DFT results

hydroxyl-covered monoclinic HfO$_{2}$($\bar{1}$11) with OH densities of 2.3 nm⁻² (terminal) and 2.3 nm⁻² (bridging), C atom (in C2H6HfN; bonded to 3 H and N; one of 2 alike) of the adsorbed product of the step O-H* + (O)2Hf(NMe2)2* → (O)3Hf(NMe2)* + HNMe2 (earlier: Hf(NMe2)4 binds at O-H and loses NMe2 as HNMe2, then the grafted group loses NMe2 as HNMe2 to another O-H), coverage 0.76 × 10¹⁴ cm⁻² by PBEsol ΔSCF on r2SCAN+rVV10 geometries (remark: not checked against measurements; the product may have lower forms) => C 1s binding-energy shift relative to gas-phase Hf(NMe2)4 (C bonded to 3 H and N), averaged over 8 atoms of this kind -0.48 eV